According to DFT-r2SCAN, Cd₅OSe₄ [I-4m2, tetragonal] has an electron effective mass of 0.08 m₀.

At the PET-OMat-S+D3(BJ) (machine-learned potential) level, C₄H₂₀Cl₆Ir₂O₆ [P-1, triclinic] (+3% uniaxial strain along [100]) shows a volume per atom of 11.2 Å3/atom.